First-principles data

a search for hops corrected in HSE06 (with a learned potential, which alone relaxed some or all structures) gives LiSbF₆ (lithium hexafluoroantimonate) (space group R3̄) (ion: Li, by: vacancy, directions: 1) a HSE06 migration energy for vacancy-mediated Li diffusion along the most favorable pathway of 0.84 eV.